Formula & Symmetry & System & Functional & Remark & Result \\
\hline
Au$_{5}$PtRhFe & Pmm2 & - & rev-vdW-DF2 & - & net magnetic moment μ 0.52 Bohr magnetons per atom \\
Cu$_{2}$AsCl & P3m1 & at 1.5 GPa & SevenNet-l3i5 (machine-learned potential) & doubtful: it relaxed to a cell whose proportions differ from the given one's by over 8% & atomic volume 17.6 Å^3/atom \\
AuLaSi & P6$_{3}$mc & - & DFT-PBEsol & without LO-TO splitting & highest-frequency Γ mode without LO–TO splitting 288 1/cm \\
Cd2SnSiAs4 & I-42m & - & hybrid DFT (HSE06) & doubtful: it includes the strain energy of another functional's geometry & formation energy -0.15 eV atom⁻¹ \\
Au$_{4}$CdCa$_{3}$Ba$_{3}$ & Cm & - & DFT (LDA) & - & electronic DOS in a window of about ±0.4 eV centered on the Fermi energy 0.701 states/eV per atom \\
Ca2ZnCuO4 & Cmmm & - & TPSS & - & electronic DOS in a window of about ±0.2 eV centered on the Fermi energy 0.081 states/eV per atom \\
In$_{4}$Pt$_{3}$IrSr$_{2}$ & P$\bar{4}$m2 & - & hybrid DFT (HSE06) & without LO-TO splitting & highest-frequency Γ mode without LO–TO splitting 189 1/cm \\
CdCaC$_{2}$O$_{6}$ & R$\bar{3}$ & - & GW (G0W0 from PBEsol) & - & computed smallest valence-to-conduction band gap at the same k-point 6.831 eV \\
B4SbAsP2 & Pm & - & hybrid DFT (HSE06) & - & atomic volume 13.5 Å^3/atom \\
table salt & R3m & +1.5% biaxial strain in the (11-20) plane & PBEsol+D3 & - & conduction-band effective mass 0.48 m_e \\
Ti$_{3}$PbO$_{7}$ & P2$_{1}$/m & -3% uniaxial strain along [010] & DFT-PBEsol & - & elastic strain energy 7.584 meV atom⁻¹; stress along the uniaxial loading direction (positive for tension) -6.522 GPa \\
Sr$_{2}$TeSeV$_{4}$O$_{16}$ & C2/m & +1.5% uniaxial strain along [100], other dimensions held & DFT-PBEsol & - & conduction-band effective mass 1.15 m_e \\
ZnAg$_{2}$Zr$_{2}$F$_{14}$ & C2/m & - & hybrid DFT (HSE06) & - & computed E$_{g}$ 0.96 eV \\
C10H8Cl2CuI2N2 & P-1 & +0.5% uniaxial strain along [100] & optB88-vdW & doubtful & conduction-band effective mass 2.96 m_e \\
Mg2MoO5 & Cmcm & at 5 GPa & TASK & - & conduction-band effective mass 1.37 m_e \\
MoZrSi$_{2}$C$_{4}$ & P3m1 & - & DFT (LDA) & doubtful: it includes the strain energy of another functional's geometry & formation energy 0.22 eV atom⁻¹ \\
As$_{8}$O$_{8}$Te$_{3}$S & P4/mmm & - & DFT-PBEsol & - & computed E$_{g}$ 0.00 eV \\
Sn$_{3}$S & Pmm2 & +2% biaxial strain in the (001) plane & DFT (r2SCAN) & - & elastic strain energy 7.223 meV atom⁻¹; mean biaxial stress (tension positive) 2.088 GPa \\
wurtzite MgS & P63mc & started as wurtzite & DFT-PBEsol & - & Θ$_{D}$ (elastic) 347.5 K \\
Al$_{5}$Pt$_{2}$Ti & P2/m & - & rMS-RPBEl & - & electronic DOS in a window of about ±0.2 eV centered on the Fermi energy 0.511 states/eV per atom \\
ZnLi$_{3}$Co$_{8}$Ge$_{4}$ & I4/mmm & - & hybrid DFT (HSE06) & - & electronic DOS in a window of about ±0.4 eV centered on the Fermi energy 0.227 states/eV per atom \\
AuRuTi$_{4}$ & P4/mmm & - & AM05 & - & computed E$_{g}$ 0.00 eV \\
AuAgTa$_{6}$ & Pm$\bar{3}$ & - & EAM (force field) & without LO-TO splitting & highest-frequency Γ mode without LO–TO splitting 198 1/cm \\
sulphur trioxide & R$\bar{3}$c & - & DFT (LDA) & - & computed E$_{g}$ 1.89 eV \\
sulphur dioxide & Aea2 & - & LDA+SOC & - & computed smallest valence-to-conduction band gap at the same k-point 3.241 eV \\
Al$_{2}$Fe$_{7}$ & P$\bar{3}$m1 & - & WC & - & electronic DOS in a window of about ±0.2 eV centered on the Fermi energy 0.883 states/eV per atom; spin polarisation near the Fermi level -16.94 %; maximum spin magnetic moment on a single atom 2.249 μ_B; magnetocrystalline anisotropy energy (MAE, easy axis positive) 0.015 meV atom⁻¹; magneto-crystalline anisotropy energy (MAE) per volume (positive values favour an easy axis) 0.206 MJ/m³; local orbital moment on the most magnetic species 0.059 μ_B \\
dimanganese boride & I4/mcm & -3% uniaxial strain along [100] & SCAN & - & electronic DOS in a window of about ±0.2 eV centered on the Fermi energy 0.802 states/eV per atom \\
MgTi2C & R-3m & +1.8% shear strain between [11-20] and [0001] & DFT-PBEsol & - & electronic DOS in a window of about ±0.2 eV centered on the Fermi energy 0.525 states/eV per atom; mean magnitude of the group velocity on the Fermi surface 2.628 10⁵ m/s; elastic strain energy 0.167 meV atom⁻¹; shearing stress 0.289 GPa \\
Rh$_{3}$W & P6$_{3}$/mmc & - & hybrid DFT (HSE06) & doubtful: it includes the strain energy of another functional's geometry & formation energy -0.35 eV atom⁻¹ \\
Fe$_{2}$NbSr$_{3}$Se$_{9}$ & P$\bar{3}$m1 & - & PBEsol+SOC & - & electronic DOS in a window of about ±0.4 eV centered on the Fermi energy 0.715 states/eV per atom; maximum spin magnetic moment on a single atom 2.574 μ_B; max. abs. orbital moment on a single atom 0.090 μ_B \\
Ni$_{2}$Pt$_{5}$Fe$_{2}$Si & P4/mmm & - & DFT-PBEsol & doubtful & electronic DOS in a window of about ±0.2 eV centered on the Fermi energy 1.743 states/eV per atom; spin polarisation near the Fermi level -11.50 % \\
ScSeF & Pmmn & - & SevenNet-l3i5+D3(BJ) (machine-learned potential) & - & formation energy -2.58 eV atom⁻¹ \\